DFT results

Task: estimate the DFT-LDA result for C6H4BCl3N2Se [C2/m, #12] (6 GPa).
Answer: hole mass (harmonic mean over directions) 1.283 m_e

Q: What does r²SCAN give for ScMnCl5 [C2/c, #15]?
A: The hole mass (harmonic mean over directions) is 1.900 m_e and the largest spin moment on one atom is 4.424 μB.

Task: estimate the r²SCAN result for monoclinic AlNbO4 [C2/m] (-0.75% uniaxial strain along [010]).
Answer: hole mass (harmonic mean over directions) 2.920 m_e, energy relative to the unstrained cell 0.597 meV/atom and uniaxial stress, positive in tension -2.163 GPa

Task: estimate the vdW-DF-cx result for AgIrS2 [P-3m1, #164].
Answer: hole mass (harmonic mean over directions) 0.383 m_e, shear modulus (Hill average) 13.71 GPa, Young's modulus (Hill average) 39.50 GPa, elastic constant C11 176.9 GPa and elastic constant C12 93.40 GPa